AlZr₆O (R3̄, rhombohedral); mBEEF; formation energy: -0.8 eV/atom
CaGeF₆ (R3̄m, rhombohedral); SevenNet-0 (machine-learned potential); formation energy: -2.9 eV/atom
Ba2O8IBr3 (C2); SevenNet-l3i5 (machine-learned potential); formation energy: -0.9 eV/atom
Sn₄STe₃ (C2/m, monoclinic); r2SCAN+rVV10; formation energy: -0.3 eV/atom
Fr₂PIBr₄ (I4mm, tetragonal); HSE; formation energy: -1.1 eV/atom
IrNb₃ (Pm3̄n, cubic); vdW-DF2 (remark: doubtful: it includes the strain energy of another functional's geometry); formation energy: -0.4 eV/atom
Ag₂CaBaAs₂ (P3̄m1, trigonal); r²SCAN; formation energy: -0.9 eV/atom
Hf4CN3 (Pmmm); r²SCAN (remark: doubtful: two programs disagree under PBEsol); formation energy: -1.7 eV/atom
Hg₂Ge₂P₃Sb (C2, monoclinic); r²SCAN; formation energy: 0.0 eV/atom
LiCuIn2Te4 (I-42m); r²SCAN; formation energy: -0.6 eV/atom
Al₄ZrHf₇ (Cm, monoclinic); AM05 (remark: doubtful: it includes the strain energy of another functional's geometry); formation energy: -0.2 eV/atom
PbSi₄C₅ (P3m1, trigonal); HSE (remark: doubtful: it includes the strain energy of another functional's geometry); formation energy: 0.2 eV/atom
VTi₂C₃ (Immm, orthorhombic); r2SCAN+SOC; formation energy: -0.9 eV/atom
GaCu₄Zr (F4̄3m, cubic); r2SCAN+rVV10; formation energy: -0.2 eV/atom
NbSi (Pm3̄m, cubic); r²SCAN; formation energy: -0.2 eV/atom
In₃ZnY₂ (Cm, monoclinic); BEEF-vdW (remark: doubtful: it includes the strain energy of another functional's geometry); formation energy: -0.4 eV/atom
In₄NP₂As (Pmm2, orthorhombic); GGA-PBEsol; formation energy: 0.0 eV/atom
ZnRb₂I₃Cl (Immm, orthorhombic); DFT-LDA; formation energy: -1.6 eV/atom
LaZrCu2Ga2 (P-6m2); r2SCAN+D3(BJ)+SOC; formation energy: -0.5 eV/atom
RuZr₂Si₂ (Immm, orthorhombic); DFT-LDA (remark: doubtful: it includes the strain energy of another functional's geometry); formation energy: -0.9 eV/atom
Hg₂Cd₃Se₂Te₃ (R3m, rhombohedral); HSE (remark: doubtful: it includes the strain energy of another functional's geometry); formation energy: -0.5 eV/atom
Al₅Rh₄Ru (P4/mmm, tetragonal); r²SCAN; formation energy: -1.1 eV/atom
CdCaPH (P6₃mc, hexagonal); MS-B86bl; formation energy: -0.6 eV/atom
Ag₃ScMgCa (I4/mmm, tetragonal); DFT-LDA (remark: doubtful: it includes the strain energy of another functional's geometry); formation energy: -0.3 eV/atom
TiZrP₂O (C2/m, monoclinic); GGA-PBEsol; formation energy: -1.6 eV/atom
ReV₂ (P3̄m1, trigonal); GGA-PBEsol; formation energy: -0.3 eV/atom
Cs₂TiBr₆ (cesium titanium bromide) (Fm3̄m, cubic); PET-OMat-S+D3(BJ) (machine-learned potential); formation energy: -1.8 eV/atom [experimental value: formation enthalpy -1553 kJ/mol]
W3VSi2C6 (P3m1); GGA-PBEsol; formation energy: 0.3 eV/atom
C₃Si₇ (Imm2, orthorhombic); HSE; formation energy: 0.5 eV/atom
ScYSi (P4/nmm, tetragonal); MACE-MPA-0 (machine-learned potential); formation energy: -0.7 eV/atom
CuNb3O8 (C2/c); HSE; formation energy: -2.4 eV/atom
In4GeBi2S (I-42m); SevenNet-l3i5 (machine-learned potential); formation energy: -0.1 eV/atom